Within HSE06 ΔSCF on r2SCAN+rVV10 geometries, a C atom (in C12H31MoN4; bonded to 3 H and C; C-C 1.53 Å; one of 3 alike) of the adsorbed product of the step O-H* + Mo(NtBu)2(NMe2)2 → O-Mo(NtBu)(NHtBu)(NMe2)2* on α-cristobalite SiO2(101) slab with single (Q3) silanols at a coverage of 4.9 nm⁻² (adsorbate coverage of 0.61 per nm²) (remark: its lab check passed, but had no case like this; the product may have lower forms) is found to have an E_B(C 1s) (adsorbate-free surface E_vac = 0, calibrated to one experimental line) of 290.03 eV.
A C atom (bonded to 3 H and O) of intact adsorbed SiMe3(OMe) on amorphous HfO2 surface at a coverage of 6.7 OH per nm² (adsorbate coverage of 0.84 per nm²) was studied in r2SCAN ΔSCF on r2SCAN+rVV10 geometries (remark: its lab check passed, but had no case like this; one small patch, and a learned potential made the glass), where its E_B(C 1s) (adsorbate-free surface E_vac = 0, calibrated to one experimental line) equals 291.17 eV.